First-principles data

## hydroxylated monoclinic HfO2(001), with 7.6 bridging OH per nm², Hf atom (bonded to 4 N, and to 2 O of the surface) of intact adsorbed Hf(NMe2)4, coverage 0.95 per nm²
PBEsol ΔSCF on r²SCAN+rVV10 geometries results
remark: its lab check passed, but had no case like this; at best metastable, as a reacted form is lower; less sure for a transition metal in a compound
core-level Hf 4f7/2 binding-energy shift (relative to the substrate's own line): -0.50 eV